Computed values

Ti2CN (space group I41/amd), Ru migration by the vacancy mechanism, an ordered alloy, on Ti's site, paired with a vacancy of Ti; RPBE on r2SCAN geometries (remark: the same calculation in r2SCAN missed its lab check); activation energy of diffusion at a fixed vacancy concentration 3.53 eV
Ta$_2$N (space group P$\bar{3}$1m), Cu diffusion via vacancies, occupying the Ta lattice site, associated with a missing Ta atom; optB86b-vdW on r2SCAN geometries (remark: the same calculation in r2SCAN missed its lab check); activation energy of diffusion at a fixed vacancy concentration 3.06 eV
TiRu (space group Pm$\bar{3}$m), Cu diffusion via vacancies, occupying the Ru lattice site, associated with a missing Ru atom; RPBE on r2SCAN geometries (remark: the same calculation in r2SCAN missed its lab check; an upper bound); activation energy of diffusion at a fixed vacancy concentration 3.69 eV
Mo$_2$N (space group I4$_1$/amd), Co diffusion via vacancies, occupying the Mo lattice site, associated with a missing Mo atom; RPBE on r2SCAN geometries (remark: the same calculation in r2SCAN missed its lab check; the host's order may not be its lowest; the perfect host can distort, which makes this less sure; the ideal crystal is unstable in this method; may not be converged with the cell's size; a lower path may be missing); activation energy of diffusion at a fixed vacancy concentration 2.53 eV
NiSi (space group Pnma), Ag diffusion via vacancies, replacing silicon, paired with a silicon vacancy, b the shortest and c the longest axis; optB86b-vdW on r2SCAN geometries (remark: the same calculation in r2SCAN missed its lab check; an upper bound); activation energy of diffusion at a fixed vacancy concentration 1.41 eV
ZrC (space group Fm$\bar{3}$m), Cu diffusion via vacancies, occupying the Zr lattice site, associated with a missing Zr atom; RPBE on r2SCAN geometries (remark: the same calculation in r2SCAN missed its lab check; a lower path may be missing); activation energy of diffusion at a fixed vacancy concentration 0.56 eV
ZrB2 (space group P6/mmm), Ru migration by the vacancy mechanism, on Zr's site, paired with a vacancy of Zr; RPBE on r2SCAN geometries (remark: the same calculation in r2SCAN missed its lab check; may not be converged with the cell's size; an upper bound); activation energy of diffusion at a fixed vacancy concentration 4.31 eV
AlNi (space group Pm$\bar{3}$m), Cu diffusion via vacancies, occupying the Ni lattice site, associated with a missing Ni atom; optB86b-vdW on r2SCAN geometries (remark: the same calculation in r2SCAN missed its lab check; an upper bound); activation energy of diffusion at a fixed vacancy concentration 2.51 eV
MoSi$_2$ (space group I4/mmm), Ti diffusion via vacancies, occupying the Mo lattice site, associated with a missing Mo atom; RPBE on r2SCAN geometries (remark: the same calculation in r2SCAN missed its lab check; may not be converged with the cell's size; a structure wasn't relaxed in its final electronic state; an upper bound); activation energy of diffusion at a fixed vacancy concentration 5.67 eV
TiN (space group Fm-3m), Al migration by the vacancy mechanism, on Ti's site, paired with a vacancy of Ti; RPBE on r2SCAN geometries (remark: the same calculation in r2SCAN missed its lab check); activation energy of diffusion at a fixed vacancy concentration 3.36 eV
RuAl (space group Pm-3m), Pt migration by the vacancy mechanism, on Al's site, paired with a vacancy of Al; RPBE on r2SCAN geometries (remark: the same calculation in r2SCAN missed its lab check; a lower, disordered structure isn't counted; a structure wasn't relaxed in its final electronic state; an upper bound; the vacancy wasn't relaxed in its final electronic state); activation energy of diffusion at a fixed vacancy concentration 2.65 eV
AlTiN$_2$ (space group I4$_1$/amd), Cu diffusion via vacancies, ordered compound, not a random alloy, X_N–V_N pair (X = migrating atom); DFT-r2SCAN (remark: this method missed its lab check); activation energy of diffusion at a fixed vacancy concentration 2.69 eV